Computed values

The reaction Ge-H* + Si3H8 → Ge-SiH3* + SiH3(SiH3) on H/Si<sub>0.5</sub>Ge<sub>0.5</sub>(100)-(2×1) (two H per dimer, one on each atom) (A = 1.22 nm² per cell) was studied in rev-vdW-DF2//r2SCAN+rVV10 (remark: not checked against measurements; one random arrangement of the alloy), where its energy of the adsorbed products relative to the separated reactants equals -0.59 eV, its reaction energy between isolated reactants and isolated products equals -0.38 eV and its desorption energy E<sub>des</sub> of the gas-phase product equals 0.21 eV.
Within r2SCAN+rVV10, the reaction MoO2(acac)2 → MoO(acac)2* + O* (MoO2(acac)2 = bis(acetylacetonato)dioxomolybdenum) on bare Ru(0001) slab (A = 1.57 nm² per cell) (remark: not checked against measurements; other bonds change too) is found to have an energy of the adsorbed products relative to the separated reactants of -4.02 eV.